amorphous HfO2 with 6.7 OH per nm², reaction C2H3O2* + H2O → AcOH + OH* at a full inhibitor layer of acetic acid (bound by AcOH + OH* → C2H3O2* + H2O; 6.7 per nm²), 1.19 nm² cell, gas at 10 Pa / transition-state theory on r²SCAN+rVV10 (remark: this method missed its lab check on layers' densities and losses; a lower path may exist; an unconfirmed saddle; one patch of a glass that a learned potential made; the loss may only thin the layer; the top comes before the co-reactant splits; with estimated vibrations) / lg(r_net / s⁻¹) per site, competing pathways excluded, T = 150 °C -5.7 / lg(r_net / s⁻¹) per site, competing pathways excluded, T = 250 °C -3.6 / lg(r_net / s⁻¹) per site, competing pathways excluded, T = 350 °C -2.3 / lg(r_net / s⁻¹) per site, competing pathways excluded, T = 450 °C -1.4
clean Cu(111) surface, bis(2,4-dimethylpentadienyl)ruthenium adsorbed on a full inhibitor layer of butanethiol (bound by BuSH → C4H9S* + ½ H2; 6.1 per nm²), 1.48 nm² cell / r²SCAN+rVV10 / minimum molecule–inhibitor H–H distance 2.12 Å / Ru height of the precursor above the pristine layer's top heavy atom 4.2 Å / sum of the Bader net atomic charges over the adsorbed molecule 0.01 e
clean W(110) surface, SiH2I2 adsorbed on a full inhibitor layer of aniline (bound by aniline → C6H6N* + ½ H2; 2.7 per nm²), less one molecule per cell,, 1.48 nm² cell / transition-state theory on optB88-vdW//r²SCAN+rVV10 (remark: not checked against measurements; with estimated vibrations) / E_a(molecular desorption, 400 °C) in the Arrhenius rate law 3.28 eV / log10 of the molecular desorption rate constant in s⁻¹ at 250 °C -14.3 / log10 of the molecular desorption rate constant in s⁻¹ at 400 °C -7.3 / log10 of the molecular desorption rate constant in s⁻¹ at 550 °C -2.8
disordered RuO2 adlayer on Ru(0001) with surface OH coverage of 3.8 per nm² (model of native RuOx on Ru), reaction Ru(tmm)(CO)3 → Ru(tmm)(CO)2* + CO (Ru(tmm)(CO)3 = tricarbonyl(trimethylenemethane)ruthenium) at a full inhibitor layer of butylphosphonic acid (bound by BuPO3H2 + OH* → PC4H10O3* + H2O; 3.8 per nm²), 1.57 nm² cell, gas at 10 Pa / transition-state theory on optB88-vdW//r²SCAN+rVV10 (remark: not checked against measurements; from a constrained structure, not a true saddle; its electronic state is in doubt; one patch of a glass that a learned potential made; with estimated vibrations) / decadic logarithm of the rate coefficient in s⁻¹ for reaction out of the adsorbed state at 250 °C -27.9
Cl-covered α-cristobalite SiO2(101) (Cl coverage 4.9 nm⁻²), reaction RuO4 → RuO4 (which only trades O with the surface, and is left with no bond to it), 1.63 nm² cell / r²SCAN+rVV10 / Bader partial charge on the reacting Si atom in the transition-state structure 3.33 e / Bader partial charge on the reacting Ru atom in the transition-state structure 2.47 e
clean Ru(0001) surface, reaction CH3S* + H2 → MeSH + H* at a full inhibitor layer of methanethiol (bound by MeSH → CH3S* + ½ H2; 6.3 per nm²), 1.57 nm² cell / optB88-vdW//r²SCAN+rVV10 (remark: r2SCAN+rVV10 missed its lab check on layers' densities and losses) / E_a from the adsorbed state 0.87 eV / E_TS − E(separated reactants) 0.87 eV / highest energy barrier from a minimum lying on the path itself 0.89 eV / reaction energy to the adsorbed products, relative to the separated reactants 0.65 eV / reaction energy between isolated reactants and isolated products 1.59 eV / reaction energy for desorption of the gaseous product 0.95 eV
hydroxylated m-ZrO2(-111), bridging OH coverage 4.5 nm⁻², reaction O-H* + MoO2Cl2 → O-MoO2Cl* + HCl at a full inhibitor layer of (dimethylamino)trimethylsilane (bound by SiMe3(NMe2) + H* → SiC3H9* + C2H7N; 3.0 per nm²), 1.33 nm² cell, gas at 10 Pa / transition-state theory on HSE06-D3(BJ)//r²SCAN+rVV10 (remark: not checked against measurements; from a constrained structure, not a true saddle; the top may be a constrained point on the way into the layer; with estimated vibrations) / decadic logarithm of the rate coefficient in s⁻¹ for reaction out of the adsorbed state at 400 °C 3.4
clean TiN(100), MoCl5 adsorbed on a full inhibitor layer of 2,2,6,6-tetramethyl-3,5-heptanedione (enol) (bound by Hthd → C11H19O2* + ½ H2; 1.7 per nm²), less one molecule per cell,, 1.78 nm² cell, gas at 10 Pa / transition-state theory on r²SCAN+rVV10 (remark: not checked against measurements; its electronic state is in doubt; with estimated vibrations) / log10 of the equilibrium fractional coverage by the intact molecule at 400 °C, ignoring reactions 0.0
a-MoO3 surface (4.1 OH nm⁻²) representing the native oxide of molybdenum, H2O adsorbed on a full inhibitor layer of ethanol (bound by EtOH + OH* → C2H5O* + H2O; 3.4 per nm²), 1.46 nm² cell, gas at 10 Pa / transition-state theory on optB88-vdW//r²SCAN+rVV10 (remark: r2SCAN+rVV10 missed its lab check on layers' densities and losses; one patch of a glass that a learned potential made) / log10 of the equilibrium fractional coverage by the intact molecule at 250 °C, ignoring reactions -8.6
amorphous Si3N4 with 4.3 NH2 and 4.3 NH per nm², carrying the product of N-H* + Ru(dmpd)2 → N-Ru(dmpd)* + Hdmpd, reaction Ru(dmpd)* + H2 → RuH* + Hdmpd, 1.16 nm² cell, gas at 10 Pa / transition-state theory on r²SCAN+rVV10 (remark: not checked against measurements; a spin crossing wasn't calculated; its edge-sharing tetrahedra may be unusually reactive; one patch of a glass that a learned potential made; the precursor's own reaction is doubtful; the saddle covers only part of the step; the slab has a lower form) / Arrhenius E_a of the reaction from the adsorbed state at 250 °C 0.62 eV / log10 of the attempt frequency for reaction from the adsorbed state in s⁻¹ at 250 °C 13.6 / decadic logarithm of the rate coefficient in s⁻¹ for reaction out of the adsorbed state at 250 °C 7.6 / decadic logarithm of the reverse reaction rate constant, k in s⁻¹, at 250 °C 11.4 / log10 of the forward rate per site in s⁻¹ at 250 °C, ignoring the reverse reaction -2.1
hexagonal-phase La2O3(0001) hydroxylated to 10.0 OH groups/nm², reaction O-H* + Hf(NMe2)4 → O-Hf(NMe2)3* + HNMe2 (Hf(NMe2)4 = tetrakis(dimethylamido)hafnium) at a full inhibitor layer of butanethiol (bound by BuSH + OH* → C4H9S* + H2O; 5.8 per nm²), less one molecule per cell,, 1.20 nm² cell, gas at 10 Pa / transition-state theory on optB88-vdW//r²SCAN+rVV10 (remark: not checked against measurements; from a constrained structure, not a true saddle; the final products' energy is unknown; the slab has a lower form; the surface has many forms, and lower ones may exist; with estimated vibrations) / lg(r_net / s⁻¹) per site, competing pathways excluded, T = 150 °C -60.4 / lg(r_net / s⁻¹) per site, competing pathways excluded, T = 250 °C -50.4 / lg(r_net / s⁻¹) per site, competing pathways excluded, T = 350 °C -43.6
clean (001) surface of C54-TiSi2, H2O adsorbed on a full inhibitor layer of trimethoxy(propyl)silane (bound by Si(nPr)(OMe)3 → SiC5H13O2* + CH3O*; 1.3 per nm²), 1.57 nm² cell, gas at 10 Pa / transition-state theory on rev-vdW-DF2//r²SCAN+rVV10 (remark: r2SCAN+rVV10 missed its lab check on layers' densities and losses; the slab has a lower form) / log10 of the equilibrium fractional coverage by the intact molecule at 250 °C, ignoring reactions -4.2
pristine cubic TaN(100), distorted, pentakis(dimethylamido)tantalum adsorbed on a full inhibitor layer of bis(dimethylamino)dimethylsilane (bound by SiMe2(NMe2)2 → SiC4H12N* + C2H6N*; 1.3 per nm²), 1.54 nm² cell / r²SCAN+rVV10 (remark: its electronic state is in doubt; the ideal slab's distortion is peculiar to this cell) / closest H···Ta contact, H of the molecule to Ta of the surface 3.32 Å / Ta height of the precursor above the pristine layer's top heavy atom 3.0 Å / sum of the Bader net atomic charges over the adsorbed molecule -0.04 e
amorphous Al2O3 with 7.2 OH/nm², reaction O-H* + Ru(dmpd)2 → O-Ru(dmpd)* + Hdmpd (Ru(dmpd)2 = bis(2,4-dimethylpentadienyl)ruthenium), 2.22 nm² cell / optB88-vdW//r²SCAN+rVV10 (remark: r2SCAN+rVV10 missed its lab check on barriers; a lower path may exist; one patch of a glass that a learned potential made; the saddle may be that of another motion; the slab has a lower form) / E_a from the adsorbed state 1.18 eV / E_TS − E(separated reactants) -0.14 eV
bare Mo(110), MoO2Cl2 adsorbed on a full inhibitor layer of benzenethiol (bound by PhSH → C6H5S* + ½ H2; 2.0 per nm²), less one molecule per cell,, 1.54 nm² cell, gas at 10 Pa / transition-state theory on optB88-vdW//r²SCAN+rVV10 (remark: not checked against measurements; with estimated vibrations) / log10 of the equilibrium fractional coverage by the intact molecule at 400 °C, ignoring reactions 0.0
clean Co(0001) surface, bis(ethylcyclopentadienyl)ruthenium adsorbed on a full inhibitor layer of trimethoxy(propyl)silane (bound by Si(nPr)(OMe)3 → SiC6H15O3* + ½ H2; 1.4 per nm²), less one molecule per cell,, 1.47 nm² cell, gas at 10 Pa / transition-state theory on optB88-vdW//r²SCAN+rVV10 (remark: not checked against measurements; with estimated vibrations) / log10 of the equilibrium fractional coverage by the intact molecule at 250 °C, ignoring reactions -2.3
bare Pt(111), reaction [C4H7O]* + Ru(tmm)(CO)3 → [C4H7O]Ru(tmm)(CO)2* + CO (Ru(tmm)(CO)3 = tricarbonyl(trimethylenemethane)ruthenium) at a full inhibitor layer of butanal (bound by butanal → C4H7O* + ½ H2; 5.4 per nm²), 1.67 nm² cell, gas at 10 Pa / transition-state theory on r²SCAN+rVV10 (remark: not checked against measurements; from a constrained structure, not a true saddle; the final products' energy is unknown; the reference layer relaxed to a lower form; with estimated vibrations) / lg(r_net / s⁻¹) per site, competing pathways excluded, T = 150 °C -47.4 / lg(r_net / s⁻¹) per site, competing pathways excluded, T = 250 °C -38.7 / lg(r_net / s⁻¹) per site, competing pathways excluded, T = 350 °C -32.8
wz-CoO(0001) with 5.7 bridging OH nm⁻², as a model of the native oxide on cobalt, reaction HfCl4 → HfCl3* + Cl* at a full inhibitor layer of (dimethylamino)trimethylsilane (bound by SiMe3(NMe2) + H* → SiC3H9* + C2H7N; 2.8 per nm²), 1.40 nm² cell, gas at 10 Pa / transition-state theory on optB88-vdW//r²SCAN+rVV10 (remark: not checked against measurements; this method nearly closes the oxide's gap; with estimated vibrations) / decadic logarithm of the rate coefficient in s⁻¹ for reaction out of the adsorbed state at 250 °C -3.7
amorphous WO3 surface (4.1 OH nm⁻²) representing the native oxide on W compared with the amorphous SiO2 surface (4.1 OH nm⁻²), initial uptake of tricarbonyl(1,3-cyclohexadiene)ruthenium with no inhibitor, precursor at 10 Pa / transition-state theory on r²SCAN+rVV10 (no better than guessing on published processes) (remark: this method missed its lab check on sticking probabilities; first steps on ideal surfaces, not a film's selectivity; one patch of a glass that a learned potential made; the limits are for a further step that takes 1 s or no time; the slab has a lower form; this approach missed its lab check on selectivity; uptake on SiO2 may be too low; uptake on oxidised W may be too high) / lower end of the estimated range of log10 of the oxidised W versus SiO2 uptake-rate ratio at 150 °C -5.7 / lower end of the estimated range of log10 of the oxidised W versus SiO2 uptake-rate ratio at 250 °C -7.2 / lower end of the estimated range of log10 of the oxidised W versus SiO2 uptake-rate ratio at 350 °C -7.2 / log10 of the oxidized-W/SiO2 uptake rate ratio, upper limit, at 150 °C 6.0 / log10 of the oxidized-W/SiO2 uptake rate ratio, upper limit, at 250 °C 7.1 / log10 of the oxidized-W/SiO2 uptake rate ratio, upper limit, at 350 °C 5.7
hydrogen-terminated silicon (110) surface with one H atom on each topmost Si, reaction Si-H* + HfCp(NMe2)3 → Si-Hf(NMe2)3* + CpH (HfCp(NMe2)3 = (cyclopentadienyl)tris(dimethylamido)hafnium), 1.25 nm² cell, gas at 10 Pa / transition-state theory on HSE06-D3(BJ)//r²SCAN+rVV10 (remark: r2SCAN+rVV10 missed its lab check on sticking probabilities; with estimated vibrations) / decadic logarithm of the rate coefficient in s⁻¹ for reaction out of the adsorbed state at 250 °C -9.6
amorphous InGaZnO4 with 6.9 OH/nm², (1-ethyl-1,4-cyclohexadiene)(ethylbenzene)ruthenium adsorbed, 1.16 nm² cell, gas at 10 Pa / transition-state theory on rev-vdW-DF2//r²SCAN+rVV10 (remark: not checked against measurements; crowded by its periodic images; one patch of a glass that a learned potential made; the slab has a lower form) / log10 of the equilibrium fractional coverage by the intact molecule at 250 °C, ignoring reactions -5.6
Si0.5Ge0.5(100) whose mixed Si-Ge dimers bear OH on Si and H on Ge, on alternating sides of the row, reaction MoF6 → MoF6* (in which the surface's Si-Ge bond parts), 1.22 nm² cell / rev-vdW-DF2//r²SCAN+rVV10 (remark: not checked against measurements; one random arrangement of the alloy; other bonds change too; the path was followed in a higher electronic state) / reaction energy to the adsorbed products, relative to the separated reactants -1.43 eV